Ti6AuGa (Pm-3); r²SCAN; Ti 3d PDOS per atom integrated over occupied states: 3.0; EF-referenced center of mass of the occupied Ti 3d partial DOS: -1.13 eV; Au 5d PDOS per atom integrated over occupied states: 9.4; EF-referenced center of mass of the occupied Au 5d partial DOS: -5.57 eV; Ga 4s PDOS per atom integrated over occupied states: 1.2; EF-referenced center of mass of the occupied Ga 4s partial DOS: -6.92 eV
Br6InLi2Sb (R-3, No. 148); r²SCAN+rVV10; In 5s PDOS per atom integrated over occupied states: 1.9; In 5s-band center vs. VBM (occupied states): -2.79 eV; In 5p PDOS per atom integrated over occupied states: 0.8; Sb 5s PDOS per atom integrated over occupied states: 2.0; Sb 5s-band center vs. VBM (occupied states): -8.35 eV; Sb 5p PDOS per atom integrated over occupied states: 2.1
C2CoNd (Cc, No. 9); r²SCAN; Nd 5d PDOS per atom integrated over occupied states: 2.0; EF-referenced center of mass of the occupied Nd 5d partial DOS: -3.62 eV; Co 3d PDOS per atom integrated over occupied states: 7.8; EF-referenced center of mass of the occupied Co 3d partial DOS: -1.74 eV; C 2p PDOS per atom integrated over occupied states: 3.2; EF-referenced center of mass of the occupied C 2p partial DOS: -5.05 eV
La2Mg6Sn3 (P-62m); r²SCAN; La 5d PDOS per atom integrated over occupied states: 2.4; EF-referenced center of mass of the occupied La 5d partial DOS: -1.86 eV; La 4f PDOS per atom integrated over occupied states: 0.2; EF-referenced center of mass of the occupied La 4f partial DOS: -1.26 eV; Sn 5s PDOS per atom integrated over occupied states: 1.6; EF-referenced center of mass of the occupied Sn 5s partial DOS: -7.67 eV
Au2Cl2ORb6 (C2/m, No. 12); r²SCAN+rVV10; Rb 4p PDOS per atom integrated over occupied states: 6.0; Rb 4p-band center vs. VBM (occupied states): -11.06 eV; Au 5d PDOS per atom integrated over occupied states: 10; Au 5d-band center vs. VBM (occupied states): -2.51 eV; O 2p PDOS per atom integrated over occupied states: 5.4; O 2p-band center vs. VBM (occupied states): -0.05 eV
C18H15ClN2O2 (P-1, No. 2); r²SCAN+rVV10; N 2p PDOS per atom integrated over occupied states: 3.6; N 2p-band center vs. VBM (occupied states): -5.64 eV; Cl 3p PDOS per atom integrated over occupied states: 5.0; Cl 3p-band center vs. VBM (occupied states): -3.12 eV
Au4Ba2BiZn3 (P-4m2, No. 115); r²SCAN; Ba 5p PDOS per atom integrated over occupied states: 6.0; EF-referenced center of mass of the occupied Ba 5p partial DOS: -13.81 eV; Au 5d PDOS per atom integrated over occupied states: 9.8; EF-referenced center of mass of the occupied Au 5d partial DOS: -4.63 eV; Zn 3d PDOS per atom integrated over occupied states: 10; EF-referenced center of mass of the occupied Zn 3d partial DOS: -7.43 eV
Fe2InY (Pmma, No. 51); r²SCAN; Y 4d PDOS per atom integrated over occupied states: 2.2; EF-referenced center of mass of the occupied Y 4d partial DOS: -2.15 eV; Fe 3d PDOS per atom integrated over occupied states: 6.7; EF-referenced center of mass of the occupied Fe 3d partial DOS: -2.35 eV; In 5s PDOS per atom integrated over occupied states: 1.2; EF-referenced center of mass of the occupied In 5s partial DOS: -6.05 eV
Mn3O8Pd (R-3m, No. 166); r²SCAN+U+rVV10; Mn 3d PDOS per atom integrated over occupied states: 4.8; Mn 3d-band center vs. VBM (occupied states): -4.00 eV; Pd 4d PDOS per atom integrated over occupied states: 7.8; Pd 4d-band center vs. VBM (occupied states): -3.71 eV; O 2p PDOS per atom integrated over occupied states: 4.8; O 2p-band center vs. VBM (occupied states): -3.07 eV
CuTe4Ti2 (Fd-3m, No. 227); r²SCAN+rVV10; Te 5p PDOS per atom integrated over occupied states: 4.5; EF-referenced center of mass of the occupied Te 5p partial DOS: -3.15 eV
AsAuCsRb (P21/m, No. 11); r²SCAN+rVV10; Cs 5p PDOS per atom integrated over occupied states: 6.0; Cs 5p-band center vs. VBM (occupied states): -9.89 eV; Rb 4p PDOS per atom integrated over occupied states: 6.0; Rb 4p-band center vs. VBM (occupied states): -12.39 eV; Au 5d PDOS per atom integrated over occupied states: 9.7; Au 5d-band center vs. VBM (occupied states): -3.89 eV
FeKO4Si (P63, No. 173); r²SCAN+U; O 2p PDOS per atom integrated over occupied states: 5.2; O 2p-band center vs. VBM (occupied states): -2.30 eV
CaMgZn11 (C2/m, No. 12); r²SCAN; Zn 3d PDOS per atom integrated over occupied states: 10; EF-referenced center of mass of the occupied Zn 3d partial DOS: -7.67 eV
Ag3Sr2Zn5 (P-4m2, No. 115); r²SCAN; Ag 4d PDOS per atom integrated over occupied states: 9.9; EF-referenced center of mass of the occupied Ag 4d partial DOS: -5.05 eV; Zn 3d PDOS per atom integrated over occupied states: 10; EF-referenced center of mass of the occupied Zn 3d partial DOS: -7.41 eV
Ti6Co2Ni (Fmmm); r²SCAN; Ti 3d PDOS per atom integrated over occupied states: 3.0; EF-referenced center of mass of the occupied Ti 3d partial DOS: -1.52 eV; Co 3d PDOS per atom integrated over occupied states: 7.8; EF-referenced center of mass of the occupied Co 3d partial DOS: -2.41 eV; Ni 3d PDOS per atom integrated over occupied states: 8.8; EF-referenced center of mass of the occupied Ni 3d partial DOS: -2.65 eV
LaNi2B (P6222); r²SCAN; La 5d PDOS per atom integrated over occupied states: 2.3; EF-referenced center of mass of the occupied La 5d partial DOS: -3.16 eV; La 4f PDOS per atom integrated over occupied states: 0.3; EF-referenced center of mass of the occupied La 4f partial DOS: -2.08 eV; Ni 3d PDOS per atom integrated over occupied states: 8.8; EF-referenced center of mass of the occupied Ni 3d partial DOS: -2.26 eV
FrO8Se2Y (P-3, No. 147); r²SCAN; Y 4d PDOS per atom integrated over occupied states: 1.1; Y 4d-band center vs. VBM (occupied states): -3.01 eV; Se 4p PDOS per atom integrated over occupied states: 1.4; Se 4p-band center vs. VBM (occupied states): -5.01 eV; O 2p PDOS per atom integrated over occupied states: 4.9; O 2p-band center vs. VBM (occupied states): -1.81 eV
Cr11K3S18 (C2/m, No. 12); r²SCAN; K 3p PDOS per atom integrated over occupied states: 6.0; K 3p-band center vs. VBM (occupied states): -13.83 eV; Cr 3d PDOS per atom integrated over occupied states: 4.7; Cr 3d-band center vs. VBM (occupied states): -2.19 eV; S 3p PDOS per atom integrated over occupied states: 4.7; S 3p-band center vs. VBM (occupied states): -2.94 eV
CsAl2P5O16 (Pc); r²SCAN; Cs 5p PDOS per atom integrated over occupied states: 6.0; Cs 5p-band center vs. VBM (occupied states): -5.53 eV; Al 3p PDOS per atom integrated over occupied states: 0.8; Al 3p-band center vs. VBM (occupied states): -5.61 eV; P 3p PDOS per atom integrated over occupied states: 1.1; P 3p-band center vs. VBM (occupied states): -5.86 eV
P3YZn3 (P63/mmc, No. 194); r²SCAN; Y 4d PDOS per atom integrated over occupied states: 2.0; Zn 3d PDOS per atom integrated over occupied states: 10; Zn 3d-band center vs. VBM (occupied states): -7.52 eV; P 3p PDOS per atom integrated over occupied states: 4.5; P 3p-band center vs. VBM (occupied states): -3.17 eV
Cu3Mn2O4S4Sr4 (Ibam, No. 72); r²SCAN; Cu 3d PDOS per atom integrated over occupied states: 9.8; EF-referenced center of mass of the occupied Cu 3d partial DOS: -2.40 eV; Mn 3d PDOS per atom integrated over occupied states: 5.1; EF-referenced center of mass of the occupied Mn 3d partial DOS: -3.75 eV; O 2p PDOS per atom integrated over occupied states: 5.2; EF-referenced center of mass of the occupied O 2p partial DOS: -4.50 eV
CuLa2Zn5 (Cmcm, No. 63); r²SCAN; Zn 3d PDOS per atom integrated over occupied states: 10; EF-referenced center of mass of the occupied Zn 3d partial DOS: -7.32 eV
AsBa4Pt (I4/mcm, No. 140); r²SCAN; Ba 5p PDOS per atom integrated over occupied states: 6.0; EF-referenced center of mass of the occupied Ba 5p partial DOS: -14.37 eV; Pt 5d PDOS per atom integrated over occupied states: 9.5; EF-referenced center of mass of the occupied Pt 5d partial DOS: -2.89 eV; As 4s PDOS per atom integrated over occupied states: 1.8; EF-referenced center of mass of the occupied As 4s partial DOS: -10.05 eV
Hf4N3Sc2Sn3 (C2/c, No. 15); r²SCAN; Sn 5p PDOS per atom integrated over occupied states: 2.8; EF-referenced center of mass of the occupied Sn 5p partial DOS: -3.58 eV; N 2p PDOS per atom integrated over occupied states: 4.1; EF-referenced center of mass of the occupied N 2p partial DOS: -5.55 eV
Ca5Cl12Mn (C2/m, No. 12); r²SCAN+U+rVV10; Mn 3d PDOS per atom integrated over occupied states: 5.2; Mn 3d-band center vs. VBM (occupied states): -2.52 eV; Cl 3p PDOS per atom integrated over occupied states: 5.7; Cl 3p-band center vs. VBM (occupied states): -1.93 eV
Ti2NbPd8 (C2/m); r²SCAN; Ti 3d PDOS per atom integrated over occupied states: 2.7; EF-referenced center of mass of the occupied Ti 3d partial DOS: -2.50 eV; Nb 4d PDOS per atom integrated over occupied states: 4.0; EF-referenced center of mass of the occupied Nb 4d partial DOS: -2.87 eV; Pd 4d PDOS per atom integrated over occupied states: 9.2; EF-referenced center of mass of the occupied Pd 4d partial DOS: -3.41 eV
AlBaGaPd (R3m, No. 160); r²SCAN; Ba 5p PDOS per atom integrated over occupied states: 5.9; EF-referenced center of mass of the occupied Ba 5p partial DOS: -13.94 eV; Pd 4d PDOS per atom integrated over occupied states: 9.3; EF-referenced center of mass of the occupied Pd 4d partial DOS: -3.46 eV; Ga 4s PDOS per atom integrated over occupied states: 1.2; EF-referenced center of mass of the occupied Ga 4s partial DOS: -6.35 eV
CdCs2Sb2Zn (Ibam, No. 72); r²SCAN+rVV10; Sb 5s PDOS per atom integrated over occupied states: 1.8; EF-referenced center of mass of the occupied Sb 5s partial DOS: -8.83 eV; Sb 5p PDOS per atom integrated over occupied states: 4.6; EF-referenced center of mass of the occupied Sb 5p partial DOS: -1.88 eV
MgAu6Al5 (Cmmm); r²SCAN; Au 5d PDOS per atom integrated over occupied states: 9.6; EF-referenced center of mass of the occupied Au 5d partial DOS: -6.01 eV; Al 3p PDOS per atom integrated over occupied states: 2.5; EF-referenced center of mass of the occupied Al 3p partial DOS: -5.00 eV
AsKO9W2 (P212121, No. 19); r²SCAN; K 3p PDOS per atom integrated over occupied states: 6.0; K 3p-band center vs. VBM (occupied states): -10.64 eV; W 5d PDOS per atom integrated over occupied states: 3.1; W 5d-band center vs. VBM (occupied states): -4.10 eV; As 4s PDOS per atom integrated over occupied states: 0.5; As 4s-band center vs. VBM (occupied states): -8.74 eV
Mg3CuAg2 (P4/mmm); r²SCAN; Cu 3d PDOS per atom integrated over occupied states: 9.9; EF-referenced center of mass of the occupied Cu 3d partial DOS: -3.10 eV; Ag 4d PDOS per atom integrated over occupied states: 9.9; EF-referenced center of mass of the occupied Ag 4d partial DOS: -5.42 eV
Fe5Gd3O12 (Ia-3d, No. 230); r²SCAN+U; O 2p PDOS per atom integrated over occupied states: 5.1; O 2p-band center vs. VBM (occupied states): -2.54 eV